DFT results

Calculations on adsorbed NH2 on Al/Ni-terminated NiAl(110) with rev-vdW-DF2 yield a minimum bond length from adsorbed-species nitrogen to surface aluminum of 2.02 Å and an adsorbate N–H bond length of 1.03 Å.